Calculated properties

formula  case  functional  remark  mean Cl-Ti ICOHP (added Cl bonded to 1 Ti) [eV]  mean Cl-Ti bond order ICOBI (added Cl bonded to 1 Ti)
Cl-substituted anatase TiO2(101), with 2.6 O/nm² of the initially bare surface replaced by 2 Cl per O  1.16 nm² supercell  r2SCAN+rVV10  from a provisional projection  -4.91  1.05